[r2SCAN+SOC] orthorhombic ordered Ga0.5Al0.5P0.75Sb0.25 [Cmm2]: volume = 22 Å³ per atom
[r2SCAN+D3(BJ)] tetragonal Ca2H2BrI [P4mm]: static dielectric constant = 8
[PBEsol] trigonal NaLi2LaBi2 [P-3m1]: formation energy = -0.7 eV per atom
[r²SCAN] monoclinic ordered BaAl1.5In0.5Se2Te2 [Pm]: mean electronic relative permittivity = 5.560, long-wavelength refractive index (mean over directions) = 2.358